RPBE//rev-vdW-DF2 gives the bond-breaking step CH3CH(CH3)OH* → CH3CH(CH3)O* + hydrogen adatom on molybdenum (110) with a preadsorbed PF3 density of 3.6 nm⁻² (simulation cell of 1.12 nm² in the surface plane) (remark: any barrier to entering the layer is left out) a saddle-point energy with respect to the gaseous reactant of 0.42 eV.

r2SCAN+rVV10//rev-vdW-DF2 predicts that the reaction Rh(Me-amd)(CO)2* → Rh(Me-amd)(CO)* + CO* on Rh(111) precovered with 5.1 C2H5 per nm² (1.57 nm² cell, Me-amd: N,N'-dimethylacetamidinate) (remark: the same calculation in rev-vdW-DF2 missed its lab check on clean surfaces' barriers; any barrier to entering the layer is left out; the slab's lower magnetic state isn't used) has a saddle-point energy with respect to the gaseous reactant of -2.08 eV.

rev-vdW-DF2 predicts that HI* → H* + I* on CO-precovered Ru(0001) (9.8 CO/nm²) (simulation cell of 1.02 nm² in the surface plane) (remark: this method missed its lab check on clean surfaces' barriers; any barrier to entering the layer is left out; the saddle is mainly another motion than the bond's breaking) has a saddle-point energy with respect to the gaseous reactant of -0.59 eV.